| Formula | Case | Functional | Remark | Result |
|---|---|---|---|---|
| interstitial H in the near-interface region of the Si3N4/GaN(1-100) system | 0.0 Å from interface 2 on the GaN side, binds 1 N when charged +1 and 1 Si when charged -1 | r²SCAN | one site in one model; one charge is only metastable; the defect moves or rebonds away from this site; the H stays a proton, with its electrons on the stack's own atoms; its depth differs with its charge; the same calculation in HSE06 missed its lab check | ε(+1/0) − E_VBM, GaN 3.50 eV |
| a Ga dangling bond (backed by three N) with added Cl near the interface of SiO2 on the polar faces of GaN | 0.6 Å into the GaN from interface 1, the Ga face, (0001), of GaN against SiO2 | HISS | one site in one model; a metastable level in HSE06; a lower structure may be missing; the passivant also bonds to other atoms; the same calculation in HSE06 missed its lab check | ε(+2/+1) − E_VBM, GaN 0.13 eV |
| Al2O3/GaN(0001) interface with a nearby oxygen vacancy | N-face (000-1) GaN/a-Al2O3 interface 2, 1.1 Å into the Al2O3 | HISS | one site in one model; the defect moves or rebonds away from this site; a lower structure may be missing; the same calculation in HSE06 missed its lab check | ε(+2/0) − E_VBM, GaN 3.60 eV |